First-principles data

formula, symmetry, system, functional, result
Si7Ge, P-43m, on the lattice of SnSi7, PBE, bulk modulus 64 GPa
SiGe, C2/c, -, GFN1-xTB (tight binding), directionally averaged hole effective mass (harmonic mean) 0.179 mₑ
W2MoReS8, Pmm2, -, PBE+D3(BJ), bulk modulus 58 GPa
HZO, P-4m2, +2% uniaxial strain along [001], GW (G₀W₀@LDA), calculated direct band gap 6.173 eV